Computed values

Crystal, Case, Method, Remark, Segregation energy from its most stable site in bulk Mo (negative if bound) (mean per solute atom) [eV]
C at the asymmetric 33.6° grain boundary (-2 -13 5)/(-3 -3 2) (Σ33) in bcc Mo, "lowest arrangement found, 2.86 solute atoms per nm²", r²SCAN, not checked against measurements; a lower structure may exist, -2.34